Simulation summary

PET-OMat-S (machine-learned potential) predicts that MAX-phase Mo2GaC (uniaxial strain ε = +1% along [1-100]) has a lowest Γ-point phonon frequency excluding acoustic modes (imaginary reported as negative) of 74.39 cm⁻¹. PBEsol gives TlHSiF6 [P1, triclinic] a lowest Γ-point phonon frequency excluding acoustic modes (imaginary reported as negative) of 39.46 cm⁻¹, a relative permittivity εr (electronic contribution, averaged over directions) of 2.068 and a directionally averaged long-wavelength refractive index of 1.438. GFN1-xTB (tight binding) predicts that W3SSe5 [P3m1, trigonal] has a lowest Γ-point phonon frequency excluding acoustic modes (imaginary reported as negative) of 22.45 cm⁻¹. r2SCAN predicts that chi-WCo3 ((0001)-plane biaxial strain: -3%) has a lowest Γ-point phonon frequency excluding acoustic modes (imaginary reported as negative) of 107.3 cm⁻¹. PBEsol gives ordered In0.25Ga0.25Al0.5P0.5Sb0.5 [P2, monoclinic] (+2.4% (001) biaxial strain, out-of-plane dimension fixed) a lowest Γ-point phonon frequency excluding acoustic modes (imaginary reported as negative) of 56.69 cm⁻¹. SevenNet-l3i5 (machine-learned potential) gives BiInSb2Te6 [Imm2, orthorhombic] a lowest Γ-point phonon frequency excluding acoustic modes (imaginary reported as negative) of -36.22 cm⁻¹. r2SCAN gives CdZn2In2O6 [R3m, rhombohedral] ((11-20)-plane biaxial strain: +3%) a lowest Γ-point phonon frequency excluding acoustic modes (imaginary reported as negative) of 43.73 cm⁻¹. r2SCAN gives Mg2HgZn3S6 [P3m1, trigonal] a lowest Γ-point phonon frequency excluding acoustic modes (imaginary reported as negative) of 24.35 cm⁻¹. MACE-MPA-0 (machine-learned potential) gives HfPdNiGa [F-43m, cubic] a lowest Γ-point phonon frequency excluding acoustic modes (imaginary reported as negative) of 97.31 cm⁻¹. PBEsol gives BaCuIn5 [P4/mmm, tetragonal] a lowest Γ-point phonon frequency excluding acoustic modes (imaginary reported as negative) of 33.18 cm⁻¹. HSE06 gives ordered Ga0.5In0.5As [R-3m, rhombohedral] a lowest Γ-point phonon frequency excluding acoustic modes (imaginary reported as negative) of 42.64 cm⁻¹. r2SCAN+rVV10 predicts that ordered TiS1.5Te0.5 [Pmn21, orthorhombic] has a lowest Γ-point phonon frequency excluding acoustic modes (imaginary reported as negative) of 17.38 cm⁻¹. MACE-MPA-0 (machine-learned potential) predicts that TaTiSi [I4/mmm, tetragonal] has a lowest Γ-point phonon frequency excluding acoustic modes (imaginary reported as negative) of 93.47 cm⁻¹. MACE-MPA-0 (machine-learned potential) gives Cs4BeP2 [R-3m, rhombohedral] a lowest Γ-point phonon frequency excluding acoustic modes (imaginary reported as negative) of 35.28 cm⁻¹. PET-OMat-S (machine-learned potential) predicts that ordered Cd0.4Hg0.6S0.6Se0.4 [Imm2, orthorhombic] ((001)-plane biaxial strain: -2.4%) has a lowest Γ-point phonon frequency excluding acoustic modes (imaginary reported as negative) of 20.68 cm⁻¹. r2SCAN+D3(BJ) gives 3R-NbSe2 (uniaxial strain ε = -1.5% along [11-20]) a lowest Γ-point phonon frequency excluding acoustic modes (imaginary reported as negative) of 134.8 cm⁻¹. PBEsol gives AlBNAs [Pmm2, orthorhombic] a lowest Γ-point phonon frequency excluding acoustic modes (imaginary reported as negative) of 185.4 cm⁻¹. r2SCAN predicts that YNiB2 [Amm2, orthorhombic] (under 2 GPa pressure) has a lowest Γ-point phonon frequency excluding acoustic modes (imaginary reported as negative) of 149.2 cm⁻¹. PET-OMAD-S+D3(BJ) (machine-learned potential) predicts that ordered GaP0.125As0.625Sb0.25 [R3m, rhombohedral] has a lowest Γ-point phonon frequency excluding acoustic modes (imaginary reported as negative) of 27.44 cm⁻¹, a lattice thermal conductivity at room temperature, averaged over x, y and z of 13.49 W/mK, a κ_lat ⊥ c at room temperature of 15.49 W/mK, a c-axis κ_lat at room temperature of 9.472 W/mK and a Tr(κL)/3 at room temperature with zero isotopic mass variance of 13.67 W/mK. SevenNet-0 (machine-learned potential) gives Ti3C [R-3c, rhombohedral] (cell parameters taken from Ti3O) a lowest Γ-point phonon frequency excluding acoustic modes (imaginary reported as negative) of 120.0 cm⁻¹. HISS gives NaMnCl3 [R-3, rhombohedral] a lowest Γ-point phonon frequency excluding acoustic modes (imaginary reported as negative) of 87.77 cm⁻¹. LDA gives B2 NiAl [Pm-3m] (-2% uniaxial strain along [110]) a lowest Γ-point phonon frequency excluding acoustic modes (imaginary reported as negative) of 299.7 cm⁻¹. PBEsol gives Sr3CdS4 [Pm-3m] a lowest Γ-point phonon frequency excluding acoustic modes (imaginary reported as negative) of -75.50 cm⁻¹. vdW-DF-C09 gives PdSi2 [Fm-3m, cubic] (cell parameters taken from NiSi2) a lowest Γ-point phonon frequency excluding acoustic modes (imaginary reported as negative) of 349.2 cm⁻¹.